Computed values

With rev-vdW-DF2, we obtain for the bond scission of adsorbed CH<sub>2</sub>NH<sub>2</sub> that gives CH<sub>2</sub>* and NH<sub>2</sub>* on the Al-terminated (110) surface of Al<sub>3</sub>Ti (remark: this method missed its lab check) an activation barrier from the adsorbed reactant of 1.26 eV.